First-principles data

| formula | method | remark | Ru-O bond length in the transition state (breaking bond) [angstrom] | net QTAIM charge on the adsorbate in the transition state [e] | ΔE_ZPE‡ for the forward reaction [eV] |
|---|---|---|---|---|---|
| dissociation of adsorbed Ru(CF3C(O)CC(CF3)O) into Ru* and CF3C(O)CC(CF3)O* on Ru(0001) | rev-vdW-DF2 | the saddle has no imaginary mode on a rigid slab | 2.84 | -1.22 | 0.01 |